1. BN (#216), B_N defect, net spin 2 μB at charge 0 and 1 μB at charge -1: DD-r²SCAN (remark: the spin is unsure; such barriers missed their lab check, and real ones can be far lower) nonradiative hole capture barrier in the Marcus approximation, charge state -1 before capture 1.39 eV
2. adsorbate-free (10-10) surface of wurtzite-type ZnO, reaction WF5* → WF4* + F* (further dissociation; following WF6 → WF5* + F*; the grafted W is bonded to one O of the surface), 1.34 nm² cell: r²SCAN+rVV10 F-Zn bond length of the newly formed bond in the product 1.89 angstrom, W-O bond length of the newly formed bond in the product 1.84 angstrom
3. 4H-SiC, (Ga_Si–C_Si) defect complex, 4H polytype, charge 0, spin 1/2, on the hexagonal site of Si and the quasi-cubic site of Si, about Cs symmetry, nucleus: C with 4 Si at 1.88 to 1.89 Å, 2.97 Å from the atom with the most spin, mean of 2 alike: DD-PBE0 on HSE06 geometries ¹³C Fermi contact term a 6.90 MHz, b(¹³C) (where A∥ = a + 2b) 6.47 MHz, ∫(ρ↑ − ρ↓) dV over the atom's Voronoi cell 0.057 electrons
4. hafnium oxide HfO2 (#29), (C_O–C_O) defect complex, charge -1, spin 1/2, on the O site with 4 Hf at a mean 2.18 Å and the O site with 4 Hf at a mean 2.18 Å, about C1 symmetry, nucleus: C with 1 C at 1.48 Å and 4 Hf at 2.14 to 2.45 Å, part of the defect, 1.48 Å from the atom with the most spin: r²SCAN on HSE06 geometries (remark: the electron may be partly the host's own; in a test radical the isotropic part was over 25% off the all-electron value) ¹³C Fermi contact term a 10.8 MHz, b(¹³C) (where A∥ = a + 2b) 17.2 MHz
5. H-passivated diamond(111) with a single H on each top-layer C, band of the antisymmetric N-C stretch of CH3 bonded to N (mixed with the rock of CH3 bonded to N; 3 modes per cell) at the reacting site after the step C-H* + Hf(NMe2)4 → C-Hf(NMe2)3* + HNMe2, 0.9 nm² cell: GGA-PBEsol (remark: not checked against measurements; the product may have lower forms; rough, from few k-points) integrated IR absorption intensity per cell, summed over both in-plane polarisations 160 km/mol
6. rutile GeO2 (P42/mnm), Ni on Ge's site, net spin 1 μB at charge -1 and 2 μB at charge -2: HISS (remark: such values missed their lab check) 0 K emission peak width (FWHM) for capture of a CBM electron by the -1 charge state 0.73 eV, emission bandwidth at 0 K for hole capture by a center of charge -2 0.67 eV
7. the reaction HCOOH* → HCOO* + H* on Mo(110) precovered with 1.8 CH2CHCHCH2 per nm², 1.12 nm² cell: harmonic transition-state theory on rev-vdW-DF2 (remark: this method missed its lab check on clean surfaces' barriers; the layer has a lower arrangement that the search missed; any barrier to entering the layer is left out) log10 of the reactive sticking probability at 300 °C, assuming no blocking by the layer 0.0
8. a-SrTiO3, reaction Ti-O + HCl → Ti-Cl + H-O of one molecule with one Ti-O bond, lowest found in a search over such bonds: r²SCAN+rVV10 (remark: this method missed its lab check on reaction energies; a learned potential made the glass; the search is unsure in glasses with a metal; the attacked bond doesn't fully break; includes a lasting rearrangement of the glass) energy change on reaction, starting from the free gas and the gas-free glass (negative when favoured) -1.56 eV
9. gallium nitride GaN, (Zn_Ga–Mg_Ga) defect complex, net spin 2 μB at charge 0 and 1 μB at charge -1: DD-r²SCAN configuration-coordinate difference ΔQ between the q = 0 and q = -1 equilibrium geometries 0.70 amu^½ Å, largest atomic displacement between the 0 and -1 charge states 0.04 angstrom
10. commensurately grown Si0.5Ge0.5 on the (001) surface of silicon, Si atom (bonded to 3 Si at 2.36 to 2.60 Å and 1 Ge at 2.41 Å; 2.1 Å from the defect's centre; 0.5 Å into the Si from the interface) at a Ge vacancy (charge -2; 0.7 Å into the Si0.5Ge0.5 from the interface) in a stack: HSE06 ΔSCF (remark: atoms' shifts narrowly missed their lab check; one small model of the interface; the frozen core made Si's shifts 12% too large in test molecules; includes this model's interface dipole) E_B(Si 2p) − ⟨E_B⟩(Si 2p inside defect-free Si0.5Ge0.5) -0.73 eV
11. β-Si3N4 (0001) facet functionalized with NH2 at 6.0/nm² and NH at 6.0/nm², Ru atom (in a molecule with no bond to the surface; bonded to 10 C) of intact adsorbed (2,4-dimethylpentadienyl)(ethylcyclopentadienyl)ruthenium, coverage 0.67 per nm²: r²SCAN+rVV10 min. Ru-C bond distance 2.15 angstrom, longest Ru–C bond 2.22 angstrom, height relative to the topmost heavy atom of the surface before adsorption 3.7 angstrom
12. gas-phase protolysis MoH2(EtCp)2 + N2H4 → MoH(NH2NH)(EtCp)2 + H2: ωB97M-V//ωB97X-D3(BJ) (remark: this method missed its lab check on activation energies) activation enthalpy at 298 K relative to the separated reactants on the singlet surface 243.8 kJ/mol
13. anatase (TiO2), Cr_Ti defect, charge 0, spin 1, about C2v symmetry, nucleus: O with 2 Ti at 1.88 to 1.89 Å and 1 Cr at 2.06 Å, 2.06 Å from the atom with the most spin: r²SCAN on HSE06 geometries C_Q(¹⁷O) 1.58 MHz, ∫(ρ↑ − ρ↓) dV over the atom's Voronoi cell 0.008 electrons
14. a-InGaZnO (In:Ga:Zn = 2:1:1), Zn atom (bonded to 5 O; 3.78 Å from the defect) at an O vacancy (charge 0; the missing O was bonded to 2 In, 1 Ga and 1 Zn; nearest metals Ga at 2.2 Å, Zn at 2.2 Å, In at 2.3 Å, In at 2.6 Å and In at 3.0 Å): r²SCAN (remark: not checked against measurements; a learned potential made the glass; includes a lasting rearrangement of the glass; with the core hole its sign may differ) initial-state Zn 1s core-level shift (CLS) from the mean Zn binding energy in the defect-free film 0.42 eV, initial-state zinc 1s core-electron binding energy minus that of the same atom without the defect 0.45 eV
15. elementary step cyclo[CCCHCH(O)CHCH]* → cyclo[CCCHCCH(O)CH]* + H* on the Ir(100) surface: RPBE//rev-vdW-DF2 (remark: not checked against measurements) reaction energy for separately adsorbed reactants and products 1.04 eV
16. diffusion of the Si self-interstitial along the coincidence interface of tetragonal WSi2(110) with N-terminated TiN(111), matched at 4:9 surface cells, rotated by 0.2°, TiN strained by 1.2% and 0.4%: r²SCAN (remark: this method missed its lab check; an idealized interface) migration barrier in the easiest direction minus the bulk's, plus the segregation energy -5.09 eV